Simulation summary

[LDA] Ge3O8Zr (space group P2) (remark: doubtful: it includes the strain energy of another functional's geometry): formation energy referenced to the Pbcn phases of GeO2 and ZrO2 = 31.12 meV per atom
[HSE06] (11-20) Ga2Gd surface (space group P6/mmm), 4.2 Å slab: N(E) within ~0.2 eV of EF = 0.671 states/eV per atom, spin polarization around the Fermi energy = 6.66 %, maximum local spin moment = 7.258 Bohr magnetons
[HSE06] (100) CuZn8 surface (space group I4/mmm), 8.0 Å slab: WF = 4.12 eV
[PBEsol] MnFePd2Ni4 (space group P4/mmm), Cu substituting for Pd (next to 4 Fe and 8 Ni), under +0.5% of biaxial strain in the (001) plane, 25% Cu: N(E) within ~0.4 eV of EF = 0.800 states/eV per atom, net μ_spin per cell = 18.51 Bohr magnetons, maximum local spin moment = 3.488 Bohr magnetons
[r²SCAN+D3(BJ)-ATM] Nb5Te4 (space group I4/m), Ga dopant on a Nb site (12-fold site), site fraction 1/25: ΔE_sub = 0.32 eV
[r2SCAN] delafossite AlCuO2 (space group R-3m), Fe dopant on a Cu site, 25% Fe doping: unit cell dimension a = 2.840 Å, c-axis lattice parameter = 17.06 Å, change in average atomic volume = 0.341 %
[LDA] As2Ti6Zn (space group P31m), neutral vacant As site, periodic cell with 54 atoms: N(E) within ~0.4 eV of EF = 0.943 states/eV per atom
[LDA] AsBa4 (space group Pm-3m), Ge dopant on an As site, 25% Ge doping (remark: doubtful): N(E) within ~0.4 eV of EF = 1.292 states/eV per atom